| Crystal | Space group | Case | Functional | Remark | Result |
|---|---|---|---|---|---|
| rhombohedral Y4AgHg2In | R-3m | +1.12% [0001]/[11-20] shear strain | PBEsol | - | electronic density of states near the Fermi level (within about 0.2 eV) 1.042 states/eV per atom; total energy per atom referenced to zero strain 0.246 meV atom⁻¹; τ_shear 0.279 GPa |
| trigonal Rb4TiPtBr12 | P-3m1 | - | PBE | - | ΔH_f -1.4 eV/atom |
| orthorhombic RbB3C5 | Amm2 | - | r2SCAN | - | electronic density of states near the Fermi level (within about 0.2 eV) 0.170 states/eV per atom |
| monoclinic Mn3HgS3Se | Pm | - | PET-OMat-S+D3(BJ) (machine-learned potential) | without LO-TO splitting | highest Γ-point phonon frequency 291 cm^-1 |